vanadium nitride (100) on top of InGaO3 (11-20)
functional: r2SCAN+rVV10 with HSE06 band edges
remark: this method failed a lab check: a barrier's change between two metals on one substrate
electron barrier height: 0.01 eV
hole barrier height: 3.28 eV

cubic gallium nitride (110) covered by silicon carbide (110) (F-43m)
functional: HSE06 hybrid DFT
VBM of SiC relative to GaN: 0.72 eV
measured: the interface of SiC with GaN: valence band offset 1.02 eV (in size, on 6H-SiC, type-II)

germanium (100) covered by zinc germanium arsenide (100), lattice match 2
functional: r2SCAN+rVV10
remark: this method missed its lab check
VBM of ZnGeAs2 relative to Ge: -0.17 eV
CBM of ZnGeAs2 relative to Ge: 0.06 eV

amorphous La0.6Dy0.4O1.5/4H-SiC interface
functional: dielectric-dependent PBE0
remark: a learned potential made the glass; 4f levels left out
computed band-gap energy of the gate insulator: 5.270 eV

cesium fluoride (110) covered by indium monosulfide (101)
functional: r2SCAN+rVV10 with HSE06 band edges
VBM of InS relative to CsF: 3.62 eV
CBM of InS relative to CsF: -1.83 eV

Fm-3m Al(100) on I-42d MgGeAs2(110)
functional: r2SCAN+rVV10
shortest interatomic distance across the interface: 2.44 angstrom
interface dipole potential: -0.18 eV

cubic hafnium oxide (110)/zinc telluride (110)
functional: r2SCAN+rVV10
work of separation per unit area: 0.80 J/m²
shortest interatomic distance across the interface: 1.85 angstrom
interface dipole potential: -1.45 eV

iron diarsenide (010)/cubic lanthanum aluminate (110)
functional: r2SCAN+rVV10
work of separation per unit area: 1.29 J/m²
shortest interatomic distance across the interface: 2.12 angstrom
interface dipole potential: 0.52 eV

cobalt monosilicide (111) on top of ZrGeTe4 (010)
functional: r2SCAN+rVV10 with HSE06 band edges
remark: this method failed a lab check: a barrier's change between two metals on one substrate
electron barrier height: 0.33 eV
hole barrier height: 0.31 eV

PdZn on top of β-Ga2O3 (010)
functional: r2SCAN meta-GGA
interfacial energy γ: 1.82 J/m²

tetragonal zirconia (001)/silica (001) (P4_12_12)
functional: r2SCAN+rVV10
shortest interatomic distance across the interface: 1.64 angstrom
interface dipole potential: -1.55 eV

iridium (001) deposited on bismuth oxychloride (001) (matlockite structure)
functional: r2SCAN+rVV10
vertical distance across the interface: 2.27 angstrom